Computed values

With RPBE//rev-vdW-DF2, we obtain for the decomposition of surface-bound CF3 to surface-bound CF2 and fluorine adatom on Rh(211) (remark: not checked against measurements) a reaction energy at infinite separation of the adsorbed species of -0.73 eV. With optB88-vdW//rev-vdW-DF2, we obtain for the decomposition of surface-bound CH3CCH to surface-bound CH3CC and hydrogen adatom on Cu(111) (remark: not checked against measurements) a reaction energy at infinite separation of the adsorbed species of 0.43 eV. Calculations on the reaction SiMe3(NMe2) → C5H14NSi* + H* (by C-H scission; SiMe3(NMe2) = (dimethylamino)trimethylsilane) on bare Ru(0001) (1.01 nm² cell) with rev-vdW-DF2//r²SCAN+rVV10 (remark: not checked against measurements) yield an energy change from isolated reactants to adsorbed products, surface annealed of -1.81 eV. With RPBE//rev-vdW-DF2, we obtain for the elementary step SiF2I* → SiFI* + F* on the Si-terminated (011) surface of MnP-type RhSi (axes b < a < c) (remark: not checked against measurements) a reaction energy at infinite separation of the adsorbed species of -0.45 eV. With RPBE//rev-vdW-DF2, we obtain for the decomposition of surface-bound CH3CH2C(O)CHCCHC to surface-bound CH3CH2C(O)CHCCC and hydrogen adatom on Ir(211) (remark: not checked against measurements) a reaction energy at infinite separation of the adsorbed species of 0.02 eV. With RPBE//rev-vdW-DF2, we obtain for the decomposition of surface-bound CH3CH(CH3)NCHCNC(CH3)CH3 to surface-bound CH3CH(CH3)NCHCNC(CH2)CH3 and hydrogen adatom on Ni(111) (remark: not checked against measurements) a reaction energy at infinite separation of the adsorbed species of 0.59 eV. With rev-vdW-DF2, we obtain for the surface dissociation step Al(C2H5)F* + * → Al(C2H5)* + F* on Al/Rh-terminated RhAl(110) (remark: this method puts whole depositions too far uphill) a reaction energy at infinite separation of the adsorbed species of 0.72 eV. Calculations on the reaction O-H* + LaCp3 → O-La(C5H5)2* + CpH (LaCp3 = tris(cyclopentadienyl)lanthanum) on non-crystalline SiO2 with 4.1 surface OH groups per square nanometer (1.45 nm² supercell) with optB88-vdW//r²SCAN+rVV10 (remark: not checked against measurements; one patch of a glass that a learned potential made; the slab has a lower form) yield a reaction energy from the separated reactants to the adsorbed products of -1.92 eV, an overall energy change of reaction from isolated reactants to isolated products of -1.18 eV and an energy cost of desorbing the volatile by-product of 0.74 eV. With RPBE//rev-vdW-DF2, we obtain for the elementary step Ru(CH3CH(CH2)CH3)Cl3* → Ru(CH3C(CH2)CH3)Cl3* + H* over RuAl(100) with Al termination (remark: this method puts whole depositions too far uphill) a reaction energy at infinite separation of the adsorbed species of 0.12 eV. With RPBE//rev-vdW-DF2, we obtain for C–B bond scission in BC* to give C* and B* on Mo(110) (remark: not checked against measurements) a reaction energy at infinite separation of the adsorbed species of 0.52 eV. With rev-vdW-DF2//r²SCAN+rVV10, we obtain for the reaction O-H* + O-Zr(C5H5)(NMe2)2* → (O)2Zr(C5H5)(NMe2)* + HNMe2 (later ligand exchange; following O-H* + ZrCp(NMe2)3 → O-Zr(C5H5)(NMe2)2* + HNMe2; the grafted Zr is bonded to two O of the surface) on non-crystalline InGaZnO4 with 6.9 surface OH per nm² (1.16 nm² surface cell) (remark: not checked against measurements; may be largely strain; one patch of a glass that a learned potential made) a reaction energy ΔEr to the isolated products of 1.43 eV, an energy change of reaction up to the adsorbed products of 0.25 eV and an energy needed to release the adsorbed product into the gas phase of 1.18 eV. With rev-vdW-DF2//r²SCAN+rVV10, we obtain for the reaction O-H* + Ru(EtCp)2 → O-Ru(EtCp)* + EtCpH (Ru(EtCp)2 = bis(ethylcyclopentadienyl)ruthenium) at a full inhibitor layer of trimethoxy(propyl)silane (bound by Si(nPr)(OMe)3 + H* → SiC5H13O2* + CH4O; 2.5 per nm²), less one molecule per cell, on non-crystalline HfO2 with 6.7 surface OH groups per square nanometer (1.19 nm² supercell) (remark: not checked against measurements; a surface atom is drawn up, over an unknown barrier; one patch of a glass that a learned potential made; the separated products may be too high) an overall energy change of reaction from isolated reactants to isolated products of 2.96 eV. Calculations on the reaction Ru(EtCp)(NC4H4) → C11H12NRu* + H* (by C-H scission; Ru(EtCp)(NC4H4) = (ethylcyclopentadienyl)(pyrrolyl)ruthenium) on clean (110) surface of tungsten (1.13 nm² supercell) with RPBE//r²SCAN+rVV10 (remark: not checked against measurements) yield a reaction energy from the separated reactants to the adsorbed products of -2.06 eV. With optB88-vdW//rev-vdW-DF2, we obtain for the conversion of adsorbed Ti(NH)I2 and adsorbed hydrogen into adsorbed Ti(NH)I and adsorbed HI on N/Ti-terminated TiN(100) (remark: this method puts whole depositions too far uphill) a reaction energy at infinite separation of the adsorbed species of 2.15 eV. With optB88-vdW//rev-vdW-DF2, we obtain for H atom transfer from adsorbed Si3H8 to the Si-terminated (112) surface of tetragonal MoSi2, leaving SiH3SiHSiH3* (remark: not checked against measurements) a reaction energy at infinite separation of the adsorbed species of -1.20 eV. Calculations on the reaction SiHCl3(g) → SiHCl2* + Cl* (dissociative adsorption) at two neighbouring top atoms (bare Si and bare Si) on 4H-SiC(0001) that is otherwise covered with H (0.98 nm² surface cell) with RPBE//r²SCAN+rVV10 (remark: not checked against measurements; its electronic state is in doubt) yield a reaction energy with the separated reactants as the zero of energy, to the product of -1.75 eV. Calculations on the dissociation of SiHOCH(CH2N(CH3)2)(CH3)* into SiOCH(CH2N(CH3)2)(CH3)* and H* on Si-terminated NiSi2(111) with RPBE//rev-vdW-DF2 (remark: not checked against measurements) yield a reaction energy at infinite separation of the adsorbed species of -0.01 eV. With RPBE//r²SCAN+rVV10, we obtain for the reaction Ru(tmm)(CO)3 → Ru(tmm)(CO)2* + CO* (Ru(tmm)(CO)3 = tricarbonyl(trimethylenemethane)ruthenium) on bare Pt(111) (1.07 nm² cell) (remark: not checked against measurements; its electronic state is in doubt) an energy change from isolated reactants to adsorbed products, surface annealed of -1.19 eV. Calculations on the reaction Al(C2H5)3* + CuI* → Al(C2H5)3I* + Cu* on Al-terminated θ-CuAl2(001) with optB88-vdW//rev-vdW-DF2 (remark: this method puts whole depositions too far uphill; the surface itself rearranges) yield a reaction energy at infinite separation of the adsorbed species of 0.26 eV. Calculations on the elementary step Mo(NH)F6* + H* → Mo(NH)F5* + HF* on β-Mo2N(001) with mixed Mo/N termination with r²SCAN+rVV10//rev-vdW-DF2 (remark: this method puts whole depositions too far uphill; may include the slab's own magnetism) yield a reaction energy at infinite separation of the adsorbed species of 0.13 eV. With r²SCAN+rVV10//rev-vdW-DF2, we obtain for NH_ads → H_ads + N_ads on Al3Sc(111), Al/Sc-terminated (remark: not checked against measurements) a reaction energy at infinite separation of the adsorbed species of 0.48 eV. With rev-vdW-DF2//r²SCAN+rVV10, we obtain for the reaction Hf(NEtMe)4 → Hf(NEtMe)3* + NEtMe* (with further changes of bonds; Hf(NEtMe)4 = tetrakis(ethylmethylamido)hafnium) on Cu2O(100) with bridging OH at an areal density of 5.6/nm², standing in for copper's native oxide (1.43 nm² supercell) (remark: not checked against measurements; other bonds change too) an energy change from isolated reactants to adsorbed products, surface annealed of -2.03 eV. Calculations on CH3C(ads) → CH3(ads) + C(ads) on mixed-terminated (Al/Ir) IrAl(110) with r²SCAN+rVV10//rev-vdW-DF2 (remark: not checked against measurements) yield a reaction energy at infinite separation of the adsorbed species of 1.20 eV. Calculations on the SiFI3(a) → SiI3(a) + F(a) step on the C49-TiSi2(021) slab terminated by Si (bulk cell with a < c < b) with rev-vdW-DF2 (remark: not checked against measurements; the surface itself rearranges; an adsorbate has partly split) yield a reaction energy at infinite separation of the adsorbed species of -0.95 eV. With r²SCAN+rVV10, we obtain for the reaction [C5H7O2]* + Ru(chd)(CO)3 → [C5H7O2]Ru(chd)(CO)2* + CO (Ru(chd)(CO)3 = tricarbonyl(1,3-cyclohexadiene)ruthenium) at a full inhibitor layer of acetylacetone (enol) (bound by Hacac + NH2* → C5H7O2* + NH3; 3.4 per nm²) on a-Si3N4 surface bearing 4.3 NH2 groups and 4.3 NH groups per nm² (1.16 nm² supercell) (remark: not checked against measurements; its edge-sharing tetrahedra may be unusually reactive; one patch of a glass that a learned potential made; the slab has a lower form) a reaction energy from the separated reactants to the adsorbed products of 0.61 eV and an overall energy change of reaction from isolated reactants to isolated products of 0.78 eV. With r²SCAN+rVV10//rev-vdW-DF2, we obtain for H2* -> 2 H* on Si-terminated Mo3Si(110) (remark: not checked against measurements) a reaction energy at infinite separation of the adsorbed species of 0.16 eV. Calculations on the reaction AlFI2* → AlFI* + I* on Al/Co-terminated CoAl(110) with r²SCAN+rVV10//rev-vdW-DF2 (remark: this method puts whole depositions too far uphill; an adsorbate has partly split; a bond is so stretched that an adsorbate may be little more than its pieces; the slab's lower magnetic state isn't used) yield a reaction energy at infinite separation of the adsorbed species of -0.51 eV. With RPBE//rev-vdW-DF2, we obtain for AlH(CH3)2Cl(ads) → Al(CH3)2Cl(ads) + H(ads) on Al-terminated Al3Ta(110) (remark: this method puts whole depositions too far uphill) a reaction energy at infinite separation of the adsorbed species of 0.31 eV. With r²SCAN+rVV10//rev-vdW-DF2, we obtain for the reaction Co(iPr-amd)* → Co(CH3CH(CH2)NC(CH3)NCH(CH3)CH3)* + H* on Co/Si-terminated CoSi(100) (iPr-amd: N,N'-diisopropylacetamidinate) (remark: this method puts whole depositions too far uphill; the energy of spin polarization is rev-vdW-DF2's; the slab's lower magnetic state isn't used) a reaction energy at infinite separation of the adsorbed species of -0.02 eV. With HSE06-D3(BJ)//r²SCAN+rVV10, we obtain for the reaction RuEt(CO)2* + H2 → RuH(CO)2* + C2H6 (with further changes of bonds) on Si(100)-(2×1), with one H on each dimer atom, carrying the product of Si-H* + RuCpEt(CO)2 → Si-RuEt(CO)2* + CpH (1.18 nm² supercell) (remark: not checked against measurements; other bonds change too) a reaction energy from the separated reactants to the adsorbed products of -0.88 eV, an overall energy change of reaction from isolated reactants to isolated products of -0.62 eV and an energy cost of desorbing the volatile by-product of 0.26 eV. Calculations on the CNH_ad → NH_ad + Cad step on the Si-terminated IrSi(011) slab (bulk cell with b < a < c) with optB88-vdW//rev-vdW-DF2 (remark: not checked against measurements) yield a reaction energy at infinite separation of the adsorbed species of 1.86 eV. Calculations on the reaction Si-CH3 + NH3 → Si-NH2 + CH4 of one molecule with one Si-CH3 bond in low-k organosilicate glass (SiCOH) with a 1:3 CH3:Si ratio (Si30C10O55H30 supercell) (site selected as typical, Si–C distance 1.83 Å, first shell of 3 O and 1 C for the attacked Si, 3 H and 1 Si for the leaving C, Si–C–neighbor angles 109°, 111°, 112°) with r²SCAN on r²SCAN+rVV10 geometries (remark: the same calculation in r2SCAN+rVV10 missed its lab check on reaction energies; the glass is a bond-switching model) yield a reaction energy E_rxn (w.r.t. the isolated molecule and bare glass, by-product outgassed, negative if downhill) of -0.71 eV.